Crystal & System & Functional & Remark & Mean size of the quadrupole coupling C_Q of ¹⁷O (over all) [MHz] & Mean size of the quadrupole coupling C_Q of ¹⁷O (over the 53 bonded to 3 metals) [MHz] & Mean size of the quadrupole coupling C_Q of ¹⁷O (over the 42 bonded to 4 metals) [MHz] \\
\hline
low-density non-crystalline InGaZnO$_4$ (mass density 5.53 g/cm³) & 96 O atoms, defect-free, melt-quenched sample 7 & LAK on r2SCAN geometries & such values missed their lab check; a learned potential made the glass & 3.54 & 4.43 & 2.39 \\